Calculated properties

scheelite lutetium niobate (No. 88), Nb interstitial | r²SCAN with HSE06 band edges (remark: further charges may be stable) | transition level above valence band (+1/0) 4.22 eV | transition level below conduction band (+1/0) 1.13 eV | transition level above valence band (0/-1) 4.58 eV | transition level below conduction band (0/-1) 0.77 eV
Bi7 Nb3 O18 (No. 1), Cr substituting for Nb, Wyckoff site 1a, x = 0.83, y = 0.64, z = 0.79 | r²SCAN with HSE06 band edges | transition level above valence band (0/-1) 1.41 eV | transition level below conduction band (0/-1) 1.85 eV | transition level above valence band (-1/-2) 1.61 eV | transition level below conduction band (-1/-2) 1.64 eV
wurtzite-derived Mg₂PN₃, Sc substituting for Mg | r²SCAN with HSE06 band edges | transition level above valence band (+1/0) 4.00 eV | transition level below conduction band (+1/0) 1.06 eV | transition level above valence band (0/-1) 4.37 eV | transition level below conduction band (0/-1) 0.70 eV | transition level above valence band (-1/-2) 4.88 eV | transition level below conduction band (-1/-2) 0.18 eV
indium phosphide, W substituting for In | HSE06 | transition level above valence band (+1/0) 1.12 eV | transition level below conduction band (+1/0) 0.29 eV
PZT 25/75 (No. 107), missing Ti atom, Wyckoff site 2a, x = 0, y = 0, z = 0.77 | HSE06 | transition level above valence band (0/-4) 0.71 eV | transition level below conduction band (0/-4) 2.62 eV
Al1 As3 In2 (No. 119), As interstitial | HSE06 | transition level above valence band (+2/+1) 0.14 eV | transition level below conduction band (+2/+1) 0.98 eV | transition level above valence band (+1/0) 0.48 eV | transition level below conduction band (+1/0) 0.64 eV
CdAl4As4Se (R3m), Al vacancy, site 3a at 0 0 0.59 | HSE06 | transition level above valence band (+3/+2) 0.15 eV | transition level below conduction band (+3/+2) 2.08 eV
silicon, substitutional Er | r²SCAN with HSE06 band edges (remark: 4f levels left out) | transition level above valence band (+1/0) 0.41 eV | transition level below conduction band (+1/0) 0.73 eV | transition level above valence band (0/-1) 0.63 eV | transition level below conduction band (0/-1) 0.51 eV [measured: Si (Fd-3m): defect level below the conduction band = 170 meV (for Er, donor, Er-related defect, thermal activation energy of photocurrent, junction photocurrent spectroscopy)]
Cd5 S4 Te1 (No. 119), Te interstitial | HSE06 | transition level above valence band (+2/0) 0.37 eV | transition level below conduction band (+2/0) 1.01 eV
hafnium oxide (No. 29), Ni substituting for Hf | r²SCAN with HSE06 band edges (remark: further charges may be stable) | transition level above valence band (-2/-4) 5.11 eV | transition level below conduction band (-2/-4) 0.97 eV
HfZrO4 (Cmmm), W on Zr's site | r²SCAN with HSE06 band edges (remark: further charges may be stable) | transition level above valence band (+2/+1) 3.21 eV | transition level below conduction band (+2/+1) 2.08 eV | transition level above valence band (+1/0) 3.69 eV | transition level below conduction band (+1/0) 1.61 eV | transition level above valence band (0/-1) 4.12 eV | transition level below conduction band (0/-1) 1.17 eV
GST124 (No. 160), Ga substituting for Ge | HSE06 (remark: further charges may be stable) | transition level above valence band (+1/-1) 0.08 eV | transition level below conduction band (+1/-1) 0.32 eV
Ag1 In3 P2 Se2 (No. 115), Gd substituting for Ag | r²SCAN+rVV10 with HSE06 band edges (remark: further charges may be stable; 4f levels left out) | transition level above valence band (+2/+1) 0.90 eV | transition level below conduction band (+2/+1) 0.04 eV | transition level above valence band (+1/0) 0.93 eV | transition level below conduction band (+1/0) 0.01 eV
As4 Se8 Si1 (No. 216), Si interstitial | HSE06 (remark: further charges may be stable) | transition level above valence band (+4/+2) 0.55 eV | transition level below conduction band (+4/+2) 0.48 eV | transition level above valence band (+2/+1) 1.01 eV | transition level below conduction band (+2/+1) 0.02 eV | transition level above valence band (+1/0) 1.03 eV | transition level below conduction band (+1/0) 0.00 eV
Ba3 O9 Sc4 (No. 166), O interstitial | r²SCAN with HSE06 band edges (remark: further charges may be stable) | transition level above valence band (0/-2) 1.76 eV | transition level below conduction band (0/-2) 3.20 eV
Be1 Cd1 Ge2 P4 (No. 82), Mn substituting for Ge, crystallographic site 2d, (x, y, z) = (0, 0.5, 0.75) | r²SCAN with HSE06 band edges | transition level above valence band (+1/0) 0.01 eV | transition level below conduction band (+1/0) 1.71 eV
Al2CS (I-42d), Mg on Al's site | HSE06 | transition level above valence band (+1/0) 0.35 eV | transition level below conduction band (+1/0) 2.17 eV
rutile TiO2 (P42/mnm), interstitial C | r²SCAN with HSE06 band edges | transition level above valence band (+4/+3) 3.11 eV | transition level below conduction band (+4/+3) 0.27 eV
double perovskite Sr₂SmSbO₆, W substituting for Sb | r²SCAN with HSE06 band edges (remark: further charges may be stable; 4f levels left out) | transition level above valence band (+1/0) 4.28 eV | transition level below conduction band (+1/0) 1.35 eV | transition level below conduction band (0/-1) 0.81 eV
K3Ge(OH)S3·H2O (P-1), Sb on Ge's site | r²SCAN with HSE06 band edges (remark: further charges may be stable) | transition level above valence band (+1/-1) 2.30 eV | transition level below conduction band (+1/-1) 1.97 eV
tristrontium tungstate (No. 148), C substituting for O, crystallographic site 18f, atomic coordinates (0.03, 0.18, 0.41) | r²SCAN with HSE06 band edges (remark: further charges may be stable) | transition level above valence band (+4/+3) 0.76 eV
Au1 Cu1 In2 S4 (No. 42), Sn substituting for In | HSE06 | transition level above valence band (+1/0) 1.42 eV | transition level below conduction band (+1/0) 0.34 eV | transition level above valence band (0/-1) 1.52 eV | transition level below conduction band (0/-1) 0.23 eV
AgBiP2Se6 (R-3), O on Se's site, site 18f at 0.0 0.37 0.63 | DD-RSH-CAM | transition level above valence band (0/-2) 2.06 eV | transition level below conduction band (0/-2) 0.12 eV
barium cadmium tantalate (No. 164), missing Cd atom | HSE06 (remark: further charges may be stable) | transition level above valence band (+4/+2) 1.15 eV | transition level below conduction band (+4/+2) 3.95 eV | transition level above valence band (+2/-2) 1.22 eV | transition level below conduction band (+2/-2) 3.88 eV